{"formula": "acetic acid adsorbed on clean W(110)", "case": "non-dissociative adsorption, θ = 0.88 nm⁻²", "xc": "RPA@PBEsol//r2SCAN+rVV10", "remark": "not checked against measurements; the RPA's k-mesh may be too coarse; at best metastable, as a reacted form is lower in r2SCAN+rVV10", "adsorbate binding energy E_b (more negative = stronger binding) [eV]": -1.64}